DFT results

Zr3Co2RhGa3 (P-62m) by r2SCAN meta-GGA -> mean spins by Hirshfeld partitioning (Co) 0.97 μB
jeremejevite (Al6(BO3)5F3), mobile electrons by r²SCAN with spin–orbit coupling -> Seebeck coefficient S at T = 300 K and doping concentration 1e+21 cm⁻³ -12 μV K⁻¹
C2H10N2O6P2Zn2 (P2_1/c), chlorine-for-oxygen substitution (Cl_O), 4e (0.43, 0.73, 0.2), μi from equilibrium with the host's decomposition phases by r²SCAN+rVV10 with HSE06 band edges -> defect formation energy of the +1 charge state for EF at the valence band edge -1.09 eV
I-42d MgGeP2(001) on P-4m2 AlGaAs2(001) [zincblende (100)] by r²SCAN+rVV10 -> work of separation 2.41 J/m^2